Mo(111) with adsorbed BN(CH₃)₂ by rev-vdW-DF2 => minimum adsorbate–surface B–Mo distance 2.28 angstrom, minimum adsorbate–surface N–Mo distance 2.31 angstrom, r(B–N) within the adsorbate 1.49 angstrom, longest N-C bond length in the adsorbate 1.48 angstrom